{"compound": "low quartz (SiO2)", "system": "defect pair of a Sn substitutional on Si and a N substitutional on O, charge -1, C1 symmetry, atom: the defect's N, with 1 Si and 1 Sn as neighbours", "method": "r2SCAN", "highest local vibrational mode (LVM) frequency with only this atom allowed to move [1/cm]": 1005, "single-atom vibrational frequency along the axis of intermediate stiffness with all other atoms frozen [1/cm]": 568, "lowest vibrational wavenumber from the single-atom partial Hessian (all other atoms frozen) [1/cm]": 243}